Formula; Symmetry; Method; Result
TiHf3C2Sb2; P3m1, trigonal; r2SCAN; "ħω_p 4.81 eV; r.m.s. Fermi speed 5.52 ×10⁵ m/s; ρλ 12.2 ×10⁻¹⁶ Ω m²; lowest plasma frequency ωp 3.61 eV; maximum plasma frequency 5.32 eV; ρ0λ along the best axis 10.0 ×10⁻¹⁶ Ω m²"
Mg5LaSr4; P4/mmm, tetragonal; r2SCAN; "ħω_p 3.19 eV; r.m.s. Fermi speed 3.94 ×10⁵ m/s; ρλ 21.4 ×10⁻¹⁶ Ω m²; lowest plasma frequency ωp 2.47 eV; maximum plasma frequency 3.50 eV; ρ0λ along the best axis 18.8 ×10⁻¹⁶ Ω m²"
Ir2Y; P6_3/mmc, hexagonal; r2SCAN; "ħω_p 1.74 eV; r.m.s. Fermi speed 3.19 ×10⁵ m/s; ρλ 55.5 ×10⁻¹⁶ Ω m²; lowest plasma frequency ωp 1.46 eV; maximum plasma frequency 2.20 eV; ρ0λ along the best axis 37.7 ×10⁻¹⁶ Ω m²"
Au2AgNb; P4/mmm, tetragonal; r2SCAN; "ħω_p 6.20 eV; r.m.s. Fermi speed 6.57 ×10⁵ m/s; ρλ 8.97 ×10⁻¹⁶ Ω m²; lowest plasma frequency ωp 4.71 eV; maximum plasma frequency 6.82 eV; ρ0λ along the best axis 7.60 ×10⁻¹⁶ Ω m²"
GaZn2Au6; C2/m, monoclinic; r2SCAN; "ħω_p 7.24 eV; r.m.s. Fermi speed 10.9 ×10⁵ m/s; ρλ 10.7 ×10⁻¹⁶ Ω m²; lowest plasma frequency ωp 6.95 eV; maximum plasma frequency 7.54 eV; ρ0λ along the best axis 9.86 ×10⁻¹⁶ Ω m²"
Pd2NiCr; P4/mmm, tetragonal; r2SCAN; "ħω_p 4.88 eV; r.m.s. Fermi speed 3.60 ×10⁵ m/s; ρλ 8.23 ×10⁻¹⁶ Ω m²; lowest plasma frequency ωp 4.71 eV; maximum plasma frequency 4.96 eV; ρ0λ along the best axis 7.86 ×10⁻¹⁶ Ω m²"
Mg3In2Sn; Cmmm; r2SCAN; "ħω_p 8.19 eV; r.m.s. Fermi speed 12.8 ×10⁵ m/s; ρλ 9.80 ×10⁻¹⁶ Ω m²; lowest plasma frequency ωp 7.80 eV; maximum plasma frequency 8.76 eV; ρ0λ along the best axis 9.05 ×10⁻¹⁶ Ω m²"
GdLa3O; Pm-3m, cubic; r2SCAN+rVV10; "ħω_p 3.10 eV; r.m.s. Fermi speed 3.71 ×10⁵ m/s; ρλ 20.4 ×10⁻¹⁶ Ω m²"
InPt12Sb3; Fmm2, orthorhombic; r2SCAN; "ħω_p 2.41 eV; r.m.s. Fermi speed 3.33 ×10⁵ m/s; ρλ 30.7 ×10⁻¹⁶ Ω m²; lowest plasma frequency ωp 1.27 eV; maximum plasma frequency 2.95 eV; ρ0λ along the best axis 21.9 ×10⁻¹⁶ Ω m²"
In3Mg2Ca; P6_3/mmc, hexagonal; r2SCAN; "ħω_p 4.47 eV; r.m.s. Fermi speed 7.26 ×10⁵ m/s; ρλ 19.5 ×10⁻¹⁶ Ω m²; lowest plasma frequency ωp 3.74 eV; maximum plasma frequency 4.79 eV; ρ0λ along the best axis 17.7 ×10⁻¹⁶ Ω m²"
Ni3Y2; Immm, orthorhombic; r2SCAN; "ħω_p 3.14 eV; r.m.s. Fermi speed 2.56 ×10⁵ m/s; ρλ 14.3 ×10⁻¹⁶ Ω m²; lowest plasma frequency ωp 2.78 eV; maximum plasma frequency 3.57 eV; ρ0λ along the best axis 11.5 ×10⁻¹⁶ Ω m²"
Pd3NiHf2; P4mm, tetragonal; r2SCAN; "ħω_p 4.36 eV; r.m.s. Fermi speed 4.27 ×10⁵ m/s; ρλ 12.1 ×10⁻¹⁶ Ω m²; lowest plasma frequency ωp 3.32 eV; maximum plasma frequency 4.80 eV; ρ0λ along the best axis 10.3 ×10⁻¹⁶ Ω m²"
Al2Cu3Th; Cmmm, orthorhombic; r2SCAN; "ħω_p 4.24 eV; r.m.s. Fermi speed 5.80 ×10⁵ m/s; ρλ 16.6 ×10⁻¹⁶ Ω m²; lowest plasma frequency ωp 4.00 eV; maximum plasma frequency 4.61 eV; ρ0λ along the best axis 14.3 ×10⁻¹⁶ Ω m²"
RuNi4Ca2Ge3; P-4m2, tetragonal; r2SCAN; "ħω_p 3.39 eV; r.m.s. Fermi speed 3.53 ×10⁵ m/s; ρλ 15.9 ×10⁻¹⁶ Ω m²; lowest plasma frequency ωp 1.40 eV; maximum plasma frequency 4.03 eV; ρ0λ along the best axis 11.4 ×10⁻¹⁶ Ω m²"
AlInAu6; C2/m, monoclinic; r2SCAN; "ħω_p 7.25 eV; r.m.s. Fermi speed 10.7 ×10⁵ m/s; ρλ 10.5 ×10⁻¹⁶ Ω m²; lowest plasma frequency ωp 6.60 eV; maximum plasma frequency 7.71 eV; ρ0λ along the best axis 9.52 ×10⁻¹⁶ Ω m²"
Rh2RuSc3Si3; Amm2, orthorhombic; r2SCAN; "ħω_p 4.50 eV; r.m.s. Fermi speed 5.86 ×10⁵ m/s; ρλ 14.9 ×10⁻¹⁶ Ω m²; lowest plasma frequency ωp 1.63 eV; maximum plasma frequency 7.41 eV; ρ0λ along the best axis 5.73 ×10⁻¹⁶ Ω m²"
HgSr2Li3Sb4; P-4m2, tetragonal; r2SCAN+rVV10; "ħω_p 4.50 eV; r.m.s. Fermi speed 15.7 ×10⁵ m/s; ρλ 38.1 ×10⁻¹⁶ Ω m²; lowest plasma frequency ωp 0.24 eV; maximum plasma frequency 5.51 eV; ρ0λ along the best axis 25.4 ×10⁻¹⁶ Ω m²"
Pd2CaBa3; C2/m, monoclinic; r2SCAN+rVV10; "ħω_p 1.71 eV; r.m.s. Fermi speed 3.26 ×10⁵ m/s; ρλ 58.2 ×10⁻¹⁶ Ω m²; lowest plasma frequency ωp 1.58 eV; maximum plasma frequency 1.81 eV; ρ0λ along the best axis 55.3 ×10⁻¹⁶ Ω m²"
Al4La3Si4; Immm, orthorhombic; r2SCAN; "ħω_p 3.44 eV; r.m.s. Fermi speed 4.30 ×10⁵ m/s; ρλ 19.9 ×10⁻¹⁶ Ω m²; lowest plasma frequency ωp 3.35 eV; maximum plasma frequency 3.55 eV; ρ0λ along the best axis 18.3 ×10⁻¹⁶ Ω m²"
SnAg2Mg3; P4/mmm, tetragonal; r2SCAN; "ħω_p 7.52 eV; r.m.s. Fermi speed 12.0 ×10⁵ m/s; ρλ 11.0 ×10⁻¹⁶ Ω m²; lowest plasma frequency ωp 6.41 eV; maximum plasma frequency 8.01 eV; ρ0λ along the best axis 10.0 ×10⁻¹⁶ Ω m²"
Pt2PdRhBa8; Cmmm, orthorhombic; r2SCAN; "ħω_p 1.91 eV; r.m.s. Fermi speed 3.79 ×10⁵ m/s; ρλ 54.1 ×10⁻¹⁶ Ω m²; lowest plasma frequency ωp 1.89 eV; maximum plasma frequency 1.95 eV; ρ0λ along the best axis 49.0 ×10⁻¹⁶ Ω m²"
Ru2Cr3V4; P-3m1, trigonal; r2SCAN; "ħω_p 2.90 eV; r.m.s. Fermi speed 3.65 ×10⁵ m/s; ρλ 23.9 ×10⁻¹⁶ Ω m²; lowest plasma frequency ωp 2.48 eV; maximum plasma frequency 3.09 eV; ρ0λ along the best axis 21.1 ×10⁻¹⁶ Ω m²"
Pd3Sr2Ge2; C2/m, monoclinic; r2SCAN; "ħω_p 3.19 eV; r.m.s. Fermi speed 6.35 ×10⁵ m/s; ρλ 32.6 ×10⁻¹⁶ Ω m²; lowest plasma frequency ωp 0.86 eV; maximum plasma frequency 4.98 eV; ρ0λ along the best axis 13.6 ×10⁻¹⁶ Ω m²"
Al4Pt4Sr3; Cmcm, orthorhombic; r2SCAN; "ħω_p 2.92 eV; r.m.s. Fermi speed 3.90 ×10⁵ m/s; ρλ 24.7 ×10⁻¹⁶ Ω m²; lowest plasma frequency ωp 2.59 eV; maximum plasma frequency 3.11 eV; ρ0λ along the best axis 22.4 ×10⁻¹⁶ Ω m²"
Al3Pd4La2Ge; P-4m2, tetragonal; r2SCAN; "ħω_p 4.06 eV; r.m.s. Fermi speed 4.45 ×10⁵ m/s; ρλ 14.3 ×10⁻¹⁶ Ω m²; lowest plasma frequency ωp 2.78 eV; maximum plasma frequency 4.56 eV; ρ0λ along the best axis 11.1 ×10⁻¹⁶ Ω m²"
Ga3Pt9B4; P-62c, hexagonal; r2SCAN; "ħω_p 3.76 eV; r.m.s. Fermi speed 5.14 ×10⁵ m/s; ρλ 19.7 ×10⁻¹⁶ Ω m²; lowest plasma frequency ωp 2.48 eV; maximum plasma frequency 5.48 eV; ρ0λ along the best axis 9.95 ×10⁻¹⁶ Ω m²"
SnPt4Sr; F-43m, cubic; r2SCAN; "ħω_p 3.54 eV; r.m.s. Fermi speed 4.06 ×10⁵ m/s; ρλ 16.4 ×10⁻¹⁶ Ω m²"
BaLaIn; P4/nmm; r2SCAN; "ħω_p 2.78 eV; r.m.s. Fermi speed 3.87 ×10⁵ m/s; ρλ 26.5 ×10⁻¹⁶ Ω m²; lowest plasma frequency ωp 0.67 eV; maximum plasma frequency 3.38 eV; ρ0λ along the best axis 18.1 ×10⁻¹⁶ Ω m²"
Sc2Rh4GeSi; Amm2; r2SCAN; "ħω_p 3.87 eV; r.m.s. Fermi speed 4.41 ×10⁵ m/s; ρλ 15.6 ×10⁻¹⁶ Ω m²; lowest plasma frequency ωp 3.60 eV; maximum plasma frequency 4.04 eV; ρ0λ along the best axis 14.1 ×10⁻¹⁶ Ω m²"
Ta2TiScC4; P2/m, monoclinic; r2SCAN; "ħω_p 5.29 eV; r.m.s. Fermi speed 7.78 ×10⁵ m/s; ρλ 13.8 ×10⁻¹⁶ Ω m²; lowest plasma frequency ωp 5.22 eV; maximum plasma frequency 5.37 eV; ρ0λ along the best axis 13.4 ×10⁻¹⁶ Ω m²"
Rh6ZrMg5; Cmmm, orthorhombic; r2SCAN; "ħω_p 5.16 eV; r.m.s. Fermi speed 6.31 ×10⁵ m/s; ρλ 12.1 ×10⁻¹⁶ Ω m²; lowest plasma frequency ωp 4.97 eV; maximum plasma frequency 5.40 eV; ρ0λ along the best axis 11.4 ×10⁻¹⁶ Ω m²"
AlPd4NiAs; P4/mmm, tetragonal; r2SCAN; "ħω_p 3.10 eV; r.m.s. Fermi speed 5.70 ×10⁵ m/s; ρλ 31.9 ×10⁻¹⁶ Ω m²; lowest plasma frequency ωp 2.90 eV; maximum plasma frequency 3.45 eV; ρ0λ along the best axis 27.2 ×10⁻¹⁶ Ω m²"